Computed values

ZnLuLi (P-62m)
functional: SevenNet-l3i5 (machine-learned potential)
elastic constant C44: 24.61 GPa
Poisson's ratio (Hill average): 0.346
longitudinal speed of sound in a polycrystal: 3.312 km/s
transverse speed of sound in a polycrystal: 1.607 km/s
elastic Debye temperature: 197.7 K

ZnHg2Cd2Se5 (R3m)
functional: PET-OMat-S (machine-learned potential)
elastic constant C44: 14.40 GPa
Poisson's ratio (Hill average): 0.337
longitudinal speed of sound in a polycrystal: 3.250 km/s
transverse speed of sound in a polycrystal: 1.612 km/s
elastic Debye temperature: 175.3 K